First-principles data

r2SCAN shifted to the HSE06 gap gives TlPdGaF6 in P312 a no(589 nm) of 1.62 and an index of refraction for c-polarized light (589 nm) of 1.60.